Simulation summary

According to mBJ, MgZn2Se3 in P3m1 (with the lattice vectors of MgZn2S3) has a harmonic mean of the directional hole effective masses of 0.561 m₀. According to PW91, KLiH2Te2 in Pm (+0.8% uniaxial strain along [001]) has a theoretical min. direct gap of 2.304 eV.